Calculated properties

r²SCAN+rVV10 gives a Cl atom (bonded to Ge, and to Hf of the surface) of intact adsorbed GeCl4 on amorphous HfO₂ with 6.7 OH groups/nm² (0.84 nm⁻² coverage) (remark: one small patch, and a learned potential made the glass; at best metastable, as a reacted form is lower) a r(Cl-Ge) of 2.38 angstrom, a length of the Cl-Hf bond to the substrate of 2.71 angstrom and a vertical offset Δz from the highest non-H atom of the pre-adsorption surface of -0.5 angstrom.